Simulation summary

Crystal; Symmetry; Case; Method; Result
CdZnSe2; R3m; -2% biaxial strain in the (0001) plane; r2SCAN; "elastic strain energy 7.002 meV/atom; mean biaxial stress (tension positive) -2.107 GPa"
SiSn; P63mc; -0.5% biaxial strain in the (0001) plane; MACE-MPA-0 (machine-learned potential); "elastic strain energy 0.511 meV/atom; mean biaxial stress (tension positive) -0.607 GPa"
Al5C3N; P6_3mc; -0.5% uniaxial strain along [11-20]; PET-OMAD-S (machine-learned potential); "elastic strain energy 0.224 meV/atom; uniaxial stress σ (positive in tension) -1.257 GPa"
C; Fd-3m; +3% biaxial strain in the (110) plane; r2SCAN; "elastic strain energy 37.61 meV/atom; mean biaxial stress (tension positive) 33.51 GPa"
Hg2SeTe2Zn; Imm2; -3.6% uniaxial strain along [100], other dimensions held; PBEsol; "elastic strain energy 9.430 meV/atom; uniaxial stress σ (positive in tension) -2.837 GPa"
FeTa5; P4/mmm; +1.2% biaxial strain in the (100) plane; PET-OMat-S (machine-learned potential); "elastic strain energy 3.003 meV/atom; mean biaxial stress (tension positive) 2.325 GPa"
ordered MgSn0.5Si0.5N2; I-42m; -4.5% uniaxial strain along [100]; PBEsol; "elastic strain energy 6.923 meV/atom; uniaxial stress σ (positive in tension) -3.696 GPa"
ordered In0.5Al0.5P; P-4m2; +1% biaxial strain in the (110) plane; PBEsol; "elastic strain energy 1.460 meV/atom; mean biaxial stress (tension positive) 1.021 GPa"
ordered AlAs0.6Sb0.4; Imm2; +3% biaxial strain in the (001) plane, other dimensions held; PBEsol; "elastic strain energy 18.80 meV/atom; mean biaxial stress (tension positive) 3.769 GPa"
cristobalite-type AsBO4; -; +2.4% biaxial strain in the (110) plane; PET-MAD-S 1.6 (machine-learned potential); "elastic strain energy 5.510 meV/atom; mean biaxial stress (tension positive) 3.133 GPa"
BrCd3I2P; Pm; +1.5% uniaxial strain along [010]; CHGNet 0.3.0 (machine-learned potential); "elastic strain energy 0.351 meV/atom; uniaxial stress σ (positive in tension) 0.166 GPa"
MgAl2O4 spinel; Fd-3m; -0.8% uniaxial strain along [110]; rigid-ion Morse (force field); "elastic strain energy 0.424 meV/atom; uniaxial stress σ (positive in tension) -1.822 GPa"
CGeSi2; I-42d; -2.25% biaxial strain in the (001) plane, other dimensions held; PET-OMat-S (machine-learned potential); "elastic strain energy 14.69 meV/atom; mean biaxial stress (tension positive) -7.254 GPa"
AlN; R3m; +0.8% uniaxial strain along [0001]; PBEsol+D3(BJ); "elastic strain energy 0.815 meV/atom; uniaxial stress σ (positive in tension) 3.138 GPa"
InS2Sc; R3m; -2.4% biaxial strain in the (0001) plane; PBEsol; "elastic strain energy 9.087 meV/atom; mean biaxial stress (tension positive) -2.856 GPa"
cubic S2Ti; -; -1.5% biaxial strain in the (110) plane; PET-MAD-S 1.6+D3(BJ) (machine-learned potential); "elastic strain energy 3.363 meV/atom; mean biaxial stress (tension positive) -1.906 GPa"
Na2ThP2; P-3m1; +4.5% uniaxial strain along [0001], other dimensions held; LDA+SOC; "elastic strain energy 8.293 meV/atom; uniaxial stress σ (positive in tension) 2.404 GPa"
O3Pb2; P2_1/c; +3% uniaxial strain along [100], other dimensions held; r²SCAN+rVV10; "elastic strain energy 6.163 meV/atom; uniaxial stress σ (positive in tension) 4.135 GPa"
CdSe; R3m; -1% uniaxial strain along [1-100]; PBEsol; "elastic strain energy 0.375 meV/atom; uniaxial stress σ (positive in tension) -0.420 GPa"
HfSe6SnZr; P312; -1.5% biaxial strain in the (0001) plane; r²SCAN+D3(BJ); "elastic strain energy 4.906 meV/atom; mean biaxial stress (tension positive) -2.066 GPa"
monoclinic Ga2S3; Cc; +2.4% biaxial strain in the (001) plane, other dimensions held; SCAN+rVV10; "elastic strain energy 7.455 meV/atom; mean biaxial stress (tension positive) 1.994 GPa"
O2Po; Fm-3m; +3% biaxial strain in the (001) plane, other dimensions held; SOGGA; "elastic strain energy 29.80 meV/atom; mean biaxial stress (tension positive) 11.60 GPa"
Ba2O5Y2; C2/m; -4.5% uniaxial strain along [100]; BEEF-vdW; "elastic strain energy 12.99 meV/atom; uniaxial stress σ (positive in tension) -5.074 GPa"
ordered BaGaTa0.5Nb0.5O5; P-1; +1.2% biaxial strain in the (001) plane; r2SCAN; "elastic strain energy 1.855 meV/atom; mean biaxial stress (tension positive) 1.710 GPa"
Ag4Te4Ti; I-42m; -1.5% biaxial strain in the (110) plane; r²SCAN+rVV10; "elastic strain energy 2.907 meV/atom; mean biaxial stress (tension positive) -1.097 GPa"
ordered NbAs0.125P0.875; Cmm2; +1.6% biaxial strain in the (010) plane; MACE-MPA-0 (machine-learned potential); "elastic strain energy 8.096 meV/atom; mean biaxial stress (tension positive) 4.981 GPa"
rock-salt CdS; -; +2% biaxial strain in the (001) plane, other dimensions held; AM05; "elastic strain energy 8.943 meV/atom; mean biaxial stress (tension positive) 3.368 GPa"
beta-MoO4Zn; -; -4.5% biaxial strain in the (100) plane, other dimensions held; PBEsol; "elastic strain energy 53.06 meV/atom; mean biaxial stress (tension positive) -19.30 GPa"
CaO; -; -3% uniaxial strain along [110]; PET-OMat-S+D3(BJ) (machine-learned potential); "elastic strain energy 7.288 meV/atom; uniaxial stress σ (positive in tension) -5.751 GPa"
ordered Hf0.75Ti0.25O2; C2/m; -1.6% biaxial strain in the (001) plane; vdW-DF; "elastic strain energy 5.759 meV/atom; mean biaxial stress (tension positive) -4.675 GPa"
Si4C3Ge; I-42m; +1% uniaxial strain along [110], other dimensions held; PBEsol; "elastic strain energy 1.316 meV/atom; uniaxial stress σ (positive in tension) 3.457 GPa"
L12 AlPt3; -; -1.5% uniaxial strain along [111]; MACE-MPA-0 (machine-learned potential); "elastic strain energy 3.243 meV/atom; uniaxial stress σ (positive in tension) -4.605 GPa"